Simulation summary

Q: What does DFT (LDA) give for a nanosheet of CoPtSe4?
A: The E_vac − EF is 5.6 eV.